Computed values

When Ba$_3$Ti$_2$SnO$_9$ in Cmmm is calculated with PBEsol+U (remark: doubtful), the electron effective mass is 1.43 electron masses.

In experiments on KTaO3 (Pm-3m), the electron mass is 0.5 m_e (density-of-states, degenerate n-type, Schottky barrier tunnelling). We ran DFT (PBE) on cubic KTaO$_3$ (+0.8% biaxial strain in the (111) plane) (remark: doubtful: the result may have an error that comes from the set-up or the analysis) and found that its electron effective mass is 0.41 electron masses.

Measurements on Si3N4 (amorphous) find an electron mass of 0.5 m_e (film, approximate value). We ran GFN1-xTB (tight binding) on alpha-Si$_3$N$_4$ (-1% biaxial strain in the (11-20) plane) and found that its electron effective mass is 0.86 electron masses.

We ran DFT (PBE) on GeSi$_2$N$_4$ in Pm (+1.5% biaxial strain in the (100) plane) and found that its electron effective mass is 0.39 electron masses.

When a 2D slab of ordered W$_{0.5}$Mo$_{0.5}$S$_2$ is calculated with DFT (PBE), the electron effective mass is 0.41 electron masses.

We ran DFT (r2SCAN) on CdHgZn$_2$S$_4$ in Cm (-3.6% biaxial strain in the (010) plane) and found that its electron effective mass is 0.16 electron masses.

When TaSbO5 in I4mm is calculated with DFT (LDA) (remark: doubtful), the electron effective mass is 0.99 electron masses.

When In$_2$S$_3$ in Cc is calculated with r2SCAN+rVV10, the electron effective mass is 0.22 electron masses.

When ZrSiO$_4$ in Pmma is calculated with SCAN, the electron effective mass is 0.93 electron masses.

We ran r2SCAN+rVV10 on InGaSSe in R3m and found that its electron effective mass is 0.15 electron masses.

We ran DFT (LDA) on GeSi$_2$O$_6$ in C222 (-1% uniaxial strain along [001]) and found that its electron effective mass is 0.54 electron masses.

We ran GFN1-xTB (tight binding) on B$_6$N$_5$P in R3 (-3.6% biaxial strain in the (0001) plane) and found that its electron effective mass is 0.73 electron masses.